Simulation summary

[DFT-LDA] NbAsF [Cmmm] (remark: doubtful: it includes the strain energy of another functional's geometry): formation energy per atom = -1.25 eV/atom
[DFT-LDA] InB2N3 [P3m1] (remark: doubtful: it includes the strain energy of another functional's geometry): formation energy per atom = -0.42 eV/atom
[DFT (PBEsol)] Hf2TiSnS8, sheet, +1.5% in-plane uniaxial strain perpendicular to the shortest lattice vector, other dimensions fixed: mean nearest-neighbour distance = 2.482 Å, thickness t measured between outermost atomic centres = 3.073 Å, shortest center-to-vertex distance in the S coordination polyhedron = 2.381 Å, longest center-to-vertex distance in the S coordination polyhedron = 2.642 Å
[DFT-LDA] ScIn2GaN4 [C2/m] (remark: doubtful): orientationally averaged effective hole mass (harmonic average) = 0.682 m_e
[DFT (PBEsol)] GaAlN2 [P3m1], under biaxial strain of +3% in the (0001) plane: a-axis length = 3.241 Å, cell parameter along the c axis = 5.016 Å, crystallographic density D_x = 4.540 g/cm³, mean nearest-neighbour distance = 1.931 Å, shortest center-to-vertex distance in the Ga coordination polyhedron = 1.968 Å, longest center-to-vertex distance in the Ga coordination polyhedron = 1.968 Å
[PBE+U] NaLuVO4 [Pbcm]: volume = 12.2 Å³ per atom
[DFT (PBE)] MgZnO2 [R-3m], +2.4% uniaxial deformation along [0001]: electron effective mass m* = 0.25 m_e
[DFT (PBE)] Hf2N [P42/mnm], -1% biaxial strain in the (001) plane: density of states within about 0.2 eV of the Fermi energy = 0.409 states/eV per atom